diffusion Monte Carlo on cohesion (with LDA's fixed nodes) predicts that SiSCl2 (Pna21, orthorhombic) has a cohesive energy by diffusion Monte Carlo of 3.74 eV per atom. diffusion Monte Carlo on cohesion (with LDA's fixed nodes) predicts that Y11Sb5O28 (Pm, monoclinic) has a cohesive energy by diffusion Monte Carlo of 6.28 eV per atom. diffusion Monte Carlo on cohesion (with LDA's fixed nodes) gives Te3SeO12 (R-3, rhombohedral) a cohesive energy by diffusion Monte Carlo of 3.13 eV per atom. diffusion Monte Carlo on cohesion (with LDA's fixed nodes) gives Cs3SI (Pnma, orthorhombic) a cohesive energy by diffusion Monte Carlo of 2.76 eV per atom. diffusion Monte Carlo on cohesion (with LDA's fixed nodes) gives SiI4 (Pbcn, orthorhombic) a cohesive energy by diffusion Monte Carlo of 2.47 eV per atom. In the lab, SiI4 (Pa-3) shows a cohesive energy of 2.18 eV per atom (heats of formation). diffusion Monte Carlo on cohesion (with LDA's fixed nodes) predicts that Li5AlS4 (Pnma) has a cohesive energy by diffusion Monte Carlo of 3.83 eV per atom. diffusion Monte Carlo on cohesion (with LDA's fixed nodes) gives Ca10(PO4)6S (P-3, trigonal) a cohesive energy by diffusion Monte Carlo of 5.74 eV per atom. diffusion Monte Carlo on cohesion (with LDA's fixed nodes) gives Al(AsF6)F2 (C2/m) a cohesive energy by diffusion Monte Carlo of 4.23 eV per atom. diffusion Monte Carlo on cohesion (with LDA's fixed nodes) gives Mg2AsN3 (Cmc21, orthorhombic) a cohesive energy by diffusion Monte Carlo of 4.12 eV per atom. diffusion Monte Carlo on cohesion (with LDA's fixed nodes) gives the calcium silicide Ca3Si4 (P63/m, hexagonal) a cohesive energy by diffusion Monte Carlo of 3.80 eV per atom. diffusion Monte Carlo on cohesion (with LDA's fixed nodes) predicts that the lithium zinc scandium nitride LiZnScN2 (P3m1, trigonal) has a cohesive energy by diffusion Monte Carlo of 4.24 eV per atom. diffusion Monte Carlo on cohesion (with LDA's fixed nodes) predicts that zinc-blende BeS (F-43m, cubic) has a cohesive energy by diffusion Monte Carlo of 4.40 eV per atom. Experimentally, BeS (F-43m) has a cohesive energy of 824 kJ/mol (heats of formation). diffusion Monte Carlo on cohesion (with LDA's fixed nodes) gives the calcium aluminum carbide CaAl2C2 (P-3m1, trigonal) a cohesive energy by diffusion Monte Carlo of 5.17 eV per atom. diffusion Monte Carlo on cohesion (with LDA's fixed nodes) gives KP3I4 (P-1, triclinic) a cohesive energy by diffusion Monte Carlo of 2.42 eV per atom. diffusion Monte Carlo on cohesion (with LDA's fixed nodes) gives the barium carbide Ba2C3 (C2/m, monoclinic) a cohesive energy by diffusion Monte Carlo of 5.40 eV per atom. diffusion Monte Carlo on cohesion (with LDA's fixed nodes) predicts that the scandium oxide Sc2O3 (R-3c, rhombohedral) has a cohesive energy by diffusion Monte Carlo of 7.02 eV per atom. Experiment gives Sc2O3 (Ia-3) a cohesive energy of 7.07 eV per atom (heats of formation). diffusion Monte Carlo on cohesion (with LDA's fixed nodes) gives Al3BC3 (P63/mmc, hexagonal) a cohesive energy by diffusion Monte Carlo of 5.87 eV per atom. diffusion Monte Carlo on cohesion (with LDA's fixed nodes) predicts that SbSeI (Pnma, orthorhombic) has a cohesive energy by diffusion Monte Carlo of 2.52 eV per atom. diffusion Monte Carlo on cohesion (with LDA's fixed nodes) gives YBO3 (Pnma, orthorhombic) a cohesive energy by diffusion Monte Carlo of 7.20 eV per atom. diffusion Monte Carlo on cohesion (with LDA's fixed nodes) predicts that chalcopyrite BeSiAs2 (I-42d, tetragonal) has a cohesive energy by diffusion Monte Carlo of 3.76 eV per atom. diffusion Monte Carlo on cohesion (with LDA's fixed nodes) predicts that AsF5 (P63/mmc, hexagonal) has a cohesive energy by diffusion Monte Carlo of 3.46 eV per atom. diffusion Monte Carlo on cohesion (with LDA's fixed nodes) predicts that Y3SiN4F (P63mc, hexagonal) has a cohesive energy by diffusion Monte Carlo of 6.31 eV per atom. diffusion Monte Carlo on cohesion (with LDA's fixed nodes) gives MgCN2 (Pnma) a cohesive energy by diffusion Monte Carlo of 5.41 eV per atom. diffusion Monte Carlo on cohesion (with LDA's fixed nodes) gives alpha-MgH2 (P42/mnm, tetragonal) a cohesive energy by diffusion Monte Carlo of 2.37 eV per atom. When MgH2 (P42/mnm) is measured, the cohesive energy is 2.27 eV per atom.